Simulation summary

Crystal  Symmetry  System  Theory  Remark  Result
Magnéli phase Ti6O11  P-1  -  BEEF-vdW  -  D(E) averaged from about 0.4 eV below to about 0.4 eV above E_F 0.522 states/eV per atom; spin polarization ratio near the Fermi energy 36.47 %; largest on-site spin moment 0.459 Bohr magnetons
Fe2RuOsP4  Pm  -  HSE06  -  D(E) averaged from about 0.4 eV below to about 0.4 eV above E_F 0.149 states/eV per atom; spin polarization ratio near the Fermi energy -10.57 %; largest on-site spin moment 1.134 Bohr magnetons
Zn2Rh2Sr  Fmmm  Cd_Zn center (5-fold site), 1 in 12  r2SCAN  -  D(E) averaged from about 0.4 eV below to about 0.4 eV above E_F 0.574 states/eV per atom
BaCuSn  P63/mmc  -  WC  -  D(E) averaged from about 0.4 eV below to about 0.4 eV above E_F 0.718 states/eV per atom
rock-salt scandium monosulphide  -  W_Sc center, 1 in 16  r2SCAN  -  D(E) averaged from about 0.4 eV below to about 0.4 eV above E_F 0.512 states/eV per atom
AlGa3Ir4Ca2  P-4m2  -  r2SCAN+SOC  -  D(E) averaged from about 0.4 eV below to about 0.4 eV above E_F 0.382 states/eV per atom
B20 nickel monosilicide  P2_13  In_Si center, 1 in 16  optB88-vdW  doubtful: the average over energy may be far from the value at the Fermi level itself, and can even change the other way  D(E) averaged from about 0.4 eV below to about 0.4 eV above E_F 0.351 states/eV per atom
GaNi9Sr2  Cmmm  -  PBEsol  -  D(E) averaged from about 0.4 eV below to about 0.4 eV above E_F 1.330 states/eV per atom; spin polarization ratio near the Fermi energy -21.59 %; largest on-site spin moment 0.349 Bohr magnetons
Pt4Sn  C2/c  neutral Pt-on-Sn antisite, 30-atom cell  r2SCAN+SOC  -  D(E) averaged from about 0.4 eV below to about 0.4 eV above E_F 0.697 states/eV per atom
Zn3Pd2Sc3  P-62m  neutral V_Sc center, 24-atom cell  PBEsol  -  D(E) averaged from about 0.4 eV below to about 0.4 eV above E_F 0.654 states/eV per atom
GaCuPd6  P4/mmm  neutral Pd_Ga center, 32-atom cell  HSE06  -  D(E) averaged from about 0.4 eV below to about 0.4 eV above E_F 0.681 states/eV per atom
CdZr  P4/nmm  neutral Cd_Zr center, 36-atom cell  MS-B86bl  -  D(E) averaged from about 0.4 eV below to about 0.4 eV above E_F 0.706 states/eV per atom